DFT results

regular Si-Si bond with added 2 F near the interface of SiO2 on Si(001) (model 2), 1.9 angstroms inside the silicon from interface 1 by HSE (remark: one site in one model; one charge is only metastable; this method missed its lab check) => defect level (+2/0) above EV of silicon -1.04 eV
trivalent silicon defect bonded to three Si atoms near the interface of Al-doped HfO₂/SiO₂ on Si(001), in the silicon, 0.7 Å away from interface 1 with SiO₂, top (001) face by r²SCAN (remark: one site in one model; the same calculation in HSE06 failed its lab check) => defect level (0/-1) above EV of silicon 0.59 eV
an O vacancy near the interface of Si4O5N2 on Si(001), 1.3 Å into the amorphous Si4O5N2 from interface 2, at a site bonded to 2 Si by TASK (remark: one site in one model; one charge is only metastable; the same calculation in HSE06 missed its lab check) => defect level (+2/+1) above EV of silicon -0.43 eV, defect level (+2/0) above EV of silicon -1.22 eV, defect level (+1/0) above EV of silicon -2.02 eV
an N vacancy near the interface of Si3N4 on Si(001), 4.3 Å into the amorphous Si3N4 from interface 2, at a site bonded to 3 Si by HISS (remark: one site in one model; one charge is only metastable; the same calculation in HSE06 missed its lab check) => defect level (0/-1) above EV of silicon 1.79 eV